First-principles data

According to r2SCAN+U+rVV10, C<sub>4</sub>H<sub>6</sub>MnO<sub>6</sub> in No. 19 has a number of 3d electrons per manganese atom in filled states of 5.2, a Mn 3d-band center vs. VBM (occupied states) of -1.95 eV, a number of 1s electrons per hydrogen atom in filled states of 0.5, a H 1s-band center vs. VBM (occupied states) of -6.62 eV, a number of 2p electrons per carbon atom in filled states of 2.2 and a C 2p-band center vs. VBM (occupied states) of -6.16 eV.
At the r2SCAN+U level, CaLaFeWO6 in P1 shows a C<sub>45</sub> of 3.4 GPa, a C<sub>46</sub> of 1.5 GPa and a C<sub>56</sub> of 1.6 GPa.
At the r²SCAN level, LaHfO2N in I212121 shows a dE_g/dP of 7.4 meV/GPa, a computed volumetric deformation potential of the energy gap of -1.36 eV, a computed volume deformation potential of the minimum direct band gap of -1.54 eV and a bulk modulus of 184 GPa.
At the r²SCAN level, ZrBe5 in P6/mmm shows a free-carrier plasma frequency of 3.58 eV, a root mean square (RMS) electron velocity on the Fermi surface of 4.27 ×10⁵ m/s, a ρ<sub>0</sub> × λ of 19.6 ×10⁻¹⁶ Ω m², a min. plasma freq. of 3.50 eV, a ħω_p (max) of 3.62 eV and a ρ<sub>0λ</sub> along the best axis of 19.0 ×10⁻¹⁶ Ω m².
According to r²SCAN, CaMoN<sub>2</sub>O in No. 1 has a D<sub>calc</sub> of 4.86 g/cm^3.
At the r2SCAN+rVV10 level, HgNaPS<sub>4</sub> in No. 82 shows a ΔE<sub>hull</sub> of 44 meV/atom, a cohesive energy of 3.06 eV per atom, a D<sub>calc</sub> of 3.47 g/cm^3 and a formation enthalpy with spin-orbit coupling of -0.532 eV per atom.
At the r2SCAN+rVV10 level, Br<sub>4</sub>GaInZn in No. 11 shows an average net Bader charge per Zn atom of 1.00 e, an average net Bader charge per In atom of 0.77 e, an average net Bader charge per Ga atom of 0.69 e and an average net Bader charge per Br atom of -0.61 e.
At the r²SCAN level, CaIr<sub>2</sub>ScTi in No. 119 shows an average net Bader charge per Ca atom of 1.41 e, an average net Bader charge per Sc atom of 1.48 e, an average net Bader charge per Ti atom of 1.32 e and an average net Bader charge per Ir atom of -2.10 e.
At the HSE06 level, LaNaSSe in No. 160 shows a computed smallest direct gap of 3.61 eV and a computed E<sub>g</sub>^SOC of 3.00 eV.
According to r²SCAN, CMgNi<sub>2</sub>Ru in No. 123 (remark: metallic, and in good metals electrons carry most of the heat) has a K/G of 1.99, a longitudinal sound velocity v<sub>L</sub> of 6.85 km/s, a transverse sound velocity of 3.76 km/s, a mean sound velocity v<sub>m</sub> of 4.19 km/s, a T<sub>D</sub> of 552 K and a lower limit of lattice thermal conductivity of 1.6 W/(m·K).
At the HSE06 level, Ba<sub>2</sub>GeO<sub>4</sub> in No. 14 shows a computed band gap E<sub>g</sub> of 5.17 eV.
According to r²SCAN, Cu<sub>3</sub>NiS<sub>16</sub>Ti<sub>8</sub> in No. 160 has a distance between the nearest nickel and sulfur atoms of 2.18 Å, a distance between the nearest copper and sulfur atoms of 2.24 Å and a distance between the nearest titanium and sulfur atoms of 2.42 Å.